DFT results

Within HSE06 hybrid DFT, CsVO₃ (cesium vanadium oxide) [Imma] is found to have a calculated band gap E_g of 4.56 eV. Experiment gives CsVO3 (Pbcm) an optical gap of 3.4 eV (absorption edge, approximate).